DFT results

r2SCAN ΔSCF gives a Hf–Zr defect pair (Hf(Al)–Zr(Al)) in alpha-aluminium oxide (charge 0, atom: Hf with 6 O at 2.06 to 2.15 Å and 1 Zr at 2.60 Å, part of the defect) (remark: such values missed their lab check, which had only other elements; the frozen core may make Hf's shifts 10 to 20% too large) an initial-state term of ΔEB(Hf 4f) (reference: Hf on the Al site, defect charge +1) of -2.30 eV. PBEsol ΔSCF on HSE06 geometries gives a Hf atom (bonded to 6 O at 2.08 to 2.34 Å; 2.1 Å from the defect's centre; 1.1 Å into the orthorhombic Hf0.5Zr0.5O2 from the interface) at an O vacancy (charge -1; spin moment 1 μB; at the interface) in a stack of interface model of orthorhombic Hf0.5Zr0.5O2(100) on a-Al2O3 (remark: atoms' shifts narrowly missed their lab check; one small model of the interface; the alloy is an ordered stand-in; the frozen core made Hf's shifts 21% too large in test molecules) a Hf 4f chemical shift due to initial-state effects, relative to the same atom in the defect-free system of -0.47 eV.